Sb3Te7 in #1 | r2SCAN+rVV10 | heat of formation: -0.1 eV atom⁻¹
CsTlI2Br2 in Pnna | DFT-HSE06 | magnetic moment: 0.0 μ_B/atom
chromia in #155 | r2SCAN+U | heat of formation: -2.3 eV atom⁻¹; vs measured: Cr2O3 (eskolaite, R-3c): formation enthalpy = -1134.7 kJ/mol (298 K)
Sr3MnAsF5 in P63mc | r2SCAN+U | average volume per atom: 18 Å3/atom
Sr3TaO5 in #146 | DFT-r2SCAN | heat of formation: -3.0 eV atom⁻¹
YGe3N3 in #14 | DFT-r2SCAN | average volume per atom: 16 Å3/atom
Ac2NiMnO6 in R-3 | r2SCAN+U | heat of formation: -2.8 eV atom⁻¹
CsHgF2 in P4/mmm | DFT-HSE06 | calculated energy gap: 3.0 eV
cristobalite-like boron phosphate, gap: G0W0 | the Bethe-Salpeter equation (on r2SCAN's bands) | Eb^BSE (lowest singlet exciton): 1.386 eV | first bright exciton energy above S1: 673 meV | splitting between the lowest singlet and the first non-dark singlet: 564 meV | ΔEST: 457.4 meV
LiFe6P4 in P-6m2 | DFT-r2SCAN (remark: the magnetic order is undecided) | magnetic moment: 0.6 μ_B/atom
Zr3OsB4 in #47 | DFT-r2SCAN | mean linear thermal expansion coefficient at 300 K within the full quasi-harmonic approximation (r2SCAN): 5.8 10⁻⁶/K | proportion of the positive part of the thermal expansion coefficient α at 300 K cancelled by phonons with Grüneisen parameter γ < 0, from the r2SCAN functional: 0.00 %
LaBiZnO4 in #29 | r2SCAN+rVV10 | heat of formation: -2.2 eV atom⁻¹
wurtzite beryllium oxide in #186 | DFT-r2SCAN | G: 167 GPa | Young's modulus: 402 GPa; vs measured: shear modulus = 162 GPa (bromellite, isotropic average), Young's modulus = 310 GPa (ceramic, 98% BeO)
Fe3InO6 in #206 | r2SCAN+U | energy gain of noncollinear order over the lowest collinear state: 10.4 meV per magnetic atom | energy lowering due to spin noncollinearity with the structure frozen: 12.8 meV per magnetic atom | energy gain of noncoplanar order over the lowest coplanar or collinear state: 1.8 meV per magnetic atom | energy gain of the lowest magnetic state found (collinear or noncollinear) over the trial's own order: 11.3 meV per magnetic atom | relative spin angle θ for the closest neighbors that are not collinear: 120 ° | net magnetic moment per magnetic atom with unconstrained spin directions: 0.00 μ_B
CrTcO4 in I41md | DFT-r2SCAN | magnetic moment: 0.0 μ_B/atom
BaSb2 in #14 | DFT-r2SCAN | theoretical density: 5.42 g/cm³ | crystal binding energy relative to isolated atoms: 3.22 eV atom⁻¹
ZnSiO2 in #1 | DFT-r2SCAN | average volume per atom: 14 Å3/atom
Ga2HfO5 in C2/c | DFT-r2SCAN | magnetic moment: 0.0 μ_B/atom
spinel ZnCo2S4 | DFT-r2SCAN | average volume per atom: 16 Å3/atom
Co4NiIr5 in #10 | DFT-r2SCAN | magnetic moment: 1.0 μ_B/atom
Cd2TeSe in P-4m2 | DFT-HSE06 | calculated energy gap: 1.3 eV
Cs3YBi2Se6 in #12 | DFT-HSE06 | calculated energy gap: 2.4 eV
SrCaScRuO6(100) surface in #4 | DFT-r2SCAN | specific surface energy: 1.4 J/m2
TiGa2Sn2 in #123 | DFT-r2SCAN | heat of formation: 0.0 eV atom⁻¹